Calculated properties

HSE06 predicts that PtSi₂ (Pnnm) has a ΘD (elastic) of 414.7 K.
PBEsol gives TiMn₂Ga (Fm3̄m) (in the TiRu₂Ga lattice) (remark: doubtful) a ΘD (elastic) of 427.4 K.
PBEsol predicts that V8CrTa (C2/m) has a ΘD (elastic) of 336.2 K.
r2SCAN predicts that Zr₂B₃ (Cmcm) has a ΘD (elastic) of 797.5 K.
r2SCAN gives Mg₄La₄BiSb₃O₂ (Amm2) a ΘD (elastic) of 295.3 K.
PBEsol gives RbCdCl₂Br (P4/mmm) a ΘD (elastic) of 203.2 K.
rev-vdW-DF2 gives Sr₂BiI (R3̄m) a ΘD (elastic) of 154.8 K.
r2SCAN predicts that ordered Mg₀.₂₅Cd₀.₂₅Hg₀.₅S (Pmm2) (in the MgCdHg₂Se₄ lattice) has a ΘD (elastic) of 211.9 K.
PBEsol predicts that InCoS2 (R-3m) has a ΘD (elastic) of 276.7 K.
PBEsol predicts that BaScAuTe3 (Cmcm) has a ΘD (elastic) of 179.5 K.
PBEsol gives Nb₆AgPd₃ (Amm2) a ΘD (elastic) of 330.9 K.
PBEsol gives Be₂HgZn₂Te₅ (I4̄m2) a ΘD (elastic) of 225.7 K.
r2SCAN predicts that CaMgV₂O₇ (C2) has a ΘD (elastic) of 424.2 K.
PBEsol predicts that MgZr3Ir2NiZn2 (Amm2) has a ΘD (elastic) of 295.3 K.
r2SCAN gives SrSi₄O₉ (C2) a ΘD (elastic) of 707.7 K.
PET-OMAD-S (machine-learned potential) predicts that PtSbSe (P3m1) has a ΘD (elastic) of 173.9 K.
HSE06 gives Zr₃GeAs (Cmcm) a ΘD (elastic) of 314.8 K.
r2SCAN gives Ca2Sc3Se6 (C2/m) (on the lattice of Ca2Sc3S6) a ΘD (elastic) of 384.7 K.
PBEsol predicts that Ti₂BiAs (R3̄m) (in the Zr₂BiAs lattice) has a ΘD (elastic) of 228.1 K.
r2SCAN gives TiCu3Al (Cmcm) a ΘD (elastic) of 432.5 K.
PBEsol predicts that Cu₅S (C2/m) has a ΘD (elastic) of 294.9 K.
PBEsol gives Zr₂CrAg (P4/mmm) a ΘD (elastic) of 234.5 K.
r2SCAN predicts that Y₂ReRu₂ (Immm) has a ΘD (elastic) of 266.6 K.
PBEsol predicts that Nb₃Ru₅Co₄ (Pmmm) has a ΘD (elastic) of 500.2 K.
PBEsol predicts that Ti₂SbBi (R3̄m) has a ΘD (elastic) of 260.9 K.
r2SCAN predicts that MoPdSe4 (P21/c) has a ΘD (elastic) of 334.2 K.
r2SCAN gives BaZnInGa₂ (Imm2) a ΘD (elastic) of 249.6 K.
MACE-MPA-0 (machine-learned potential) predicts that MgFeO₂ (P4/mmm) has a ΘD (elastic) of 505.4 K.
PBEsol gives ordered CsK₀.₅Rb₀.₅Te₃ (Cm) a ΘD (elastic) of 133.8 K.
PBEsol gives ZrSc₂Ti₃Sn₃ (Amm2) a ΘD (elastic) of 331.6 K.
HSE06 gives CaGa (Pnma) a ΘD (elastic) of 310.3 K.
r2SCAN gives YAu₄Ga (Cmmm) a ΘD (elastic) of 184.5 K.